Computed values

W (#229), under a constant hydrostatic pressure of 4 GPa, in shear on (112) along [-1-11], other stresses relaxed, stress and strain counted from the hydrostatic state; r2SCAN meta-GGA; shear-induced dilatation at 19.2% shear strain 1.2 %; shear-induced dilatation at 21% shear strain 1.4 %
CoSi2 (#225), fluorite-type structure, in uniaxial strain normal to (111), lateral lattice held; r2SCAN meta-GGA (remark: past the first instability in r2SCAN); volume strain ε_V in tension at ε = 27% 27.0 %; volume strain ε_V in tension at ε = 30% 30.0 %; volume strain ε_V in tension at ε = 33% 33.0 %; volume strain ε_V in tension at ε = 33.8% 33.8 %
ZrO2 (P42/nmc), tetragonal structure, in shear on (010) along [100], other stresses relaxed; r2SCAN meta-GGA; shear-induced dilatation at 1.4% shear strain 0.0 %; shear-induced dilatation at 3.5% shear strain 0.1 %; shear-induced dilatation at 7% shear strain 0.4 %
SiC (P63mc), 4H polytype, in hydrostatic tension; r2SCAN meta-GGA; relative volume change at 12% mean linear strain 40.5 %; relative volume change at 14% mean linear strain 48.2 %; relative volume change at 16% mean linear strain 56.1 %; relative volume change at 18% mean linear strain 64.3 %
Ir (#225), in biaxial tension in (100), equal strains in the plane, free along its normal; r2SCAN meta-GGA (remark: past the first instability in r2SCAN); ΔV/V_0 at 14% biaxial strain 9.9 %
SrTiO3 (#221), cubic perovskite structure, in tension along [100], other stresses relaxed; r2SCAN meta-GGA (remark: in r2SCAN the structure is unstable, or nearly so, even before it's strained); volume strain ε_V in tension at ε = 1% 0.5 %; volume strain ε_V in tension at ε = 2.5% 1.4 %; volume strain ε_V in tension at ε = 5% 2.8 %; volume strain ε_V in tension at ε = 7.5% 4.3 %; volume strain ε_V in tension at ε = 10% 5.8 %; volume strain ε_V in tension at ε = 12.5% 7.4 %
HfO2 (#14), baddeleyite structure, axes a < b < c, β = 100°, in tension along [101], other stresses relaxed; r2SCAN meta-GGA; volume strain ε_V in tension at ε = 1% 0.5 %; volume strain ε_V in tension at ε = 2.5% 1.2 %; volume strain ε_V in tension at ε = 3.8% 1.7 %; volume strain ε_V in tension at ε = 4.4% 1.9 %; volume strain ε_V in tension at ε = 5% 2.1 %; volume strain ε_V in tension at ε = 5.6% 2.3 %
TiSi2 (#70), C54 structure, axes b < a < c, in biaxial tension in (010), equal strains in the plane, free along its normal; r2SCAN meta-GGA (remark: past the first instability in r2SCAN); ΔV/V_0 at 10% biaxial strain 17.6 %; ΔV/V_0 at 12% biaxial strain 21.4 %; ΔV/V_0 at 14% biaxial strain 25.5 %; ΔV/V_0 at 16% biaxial strain 29.6 %; ΔV/V_0 at 18% biaxial strain 33.8 %; ΔV/V_0 at 20% biaxial strain 38.0 %
Al3Sc (#221), L12 structure, in shear on (111) along [11-2], other stresses relaxed; r2SCAN meta-GGA; shear-induced dilatation at 21% shear strain 2.5 %; shear-induced dilatation at 22.8% shear strain 2.8 %; shear-induced dilatation at 24.5% shear strain 3.0 %
NbN (#225), in tension along [110], other stresses relaxed; r2SCAN meta-GGA (remark: in r2SCAN the structure is unstable, or nearly so, even before it's strained); volume strain ε_V in tension at ε = 1% 0.2 %; volume strain ε_V in tension at ε = 2.5% 0.7 %; volume strain ε_V in tension at ε = 5% 1.2 %; volume strain ε_V in tension at ε = 6.2% 1.4 %; volume strain ε_V in tension at ε = 6.6% 1.4 %; volume strain ε_V in tension at ε = 6.9% 1.5 %
LiTaO3 (#161), LiNbO3-type structure, in tension along [10-11], other stresses relaxed; r2SCAN meta-GGA (remark: past the first instability in r2SCAN); volume strain ε_V in tension at ε = 15% 12.3 %; volume strain ε_V in tension at ε = 17.5% 14.5 %; volume strain ε_V in tension at ε = 18.9% 15.7 %; volume strain ε_V in tension at ε = 20% 16.6 %; volume strain ε_V in tension at ε = 21.2% 17.6 %; volume strain ε_V in tension at ε = 22.5% 18.6 %
LiNbO3 (#161), LiNbO3-type structure, in tension along [10-11], other stresses relaxed; r2SCAN meta-GGA; volume strain ε_V in tension at ε = 1% 0.4 %; volume strain ε_V in tension at ε = 2.5% 1.3 %; volume strain ε_V in tension at ε = 5% 2.8 %; volume strain ε_V in tension at ε = 7.5% 4.6 %; volume strain ε_V in tension at ε = 8.1% 5.2 %; volume strain ε_V in tension at ε = 8.8% 5.8 %
Rh (#225), under a constant hydrostatic tension of 2 GPa, in tension along [100], other stresses relaxed, stress and strain counted from the hydrostatic state; r2SCAN meta-GGA (remark: run without spin, though a magnetic state lies lower at the highest stress; past the first instability in r2SCAN); volume strain ε_V in tension at ε = 12.5% 5.9 %; volume strain ε_V in tension at ε = 15% 7.0 %; volume strain ε_V in tension at ε = 17.5% 8.0 %; volume strain ε_V in tension at ε = 20% 9.1 %; volume strain ε_V in tension at ε = 22.5% 10.3 %; volume strain ε_V in tension at ε = 25% 11.7 %
TiN (#225), under a constant hydrostatic tension of 2 GPa, in tension along [111], other stresses relaxed, stress and strain counted from the hydrostatic state; r2SCAN meta-GGA (remark: past the first instability in r2SCAN); volume strain ε_V in tension at ε = 30% 21.1 %; volume strain ε_V in tension at ε = 32.5% 23.3 %; volume strain ε_V in tension at ε = 35% 25.6 %; volume strain ε_V in tension at ε = 37.5% 27.9 %; volume strain ε_V in tension at ε = 40% 30.2 %; volume strain ε_V in tension at ε = 42.5% 32.3 %
SiO2 (#152), α-quartz structure, in tension along [2-1-10], other stresses relaxed; r2SCAN meta-GGA (remark: past the peak, where the crystal may have given way; past the first instability in r2SCAN); volume strain ε_V in tension at ε = 36.9% 16.6 %
Ru (#194), under a constant hydrostatic pressure of 8 GPa, in tension along [2-1-10], other stresses relaxed, stress and strain counted from the hydrostatic state; r2SCAN meta-GGA; volume strain ε_V in tension at ε = 13.8% 5.6 %; volume strain ε_V in tension at ε = 15% 5.6 %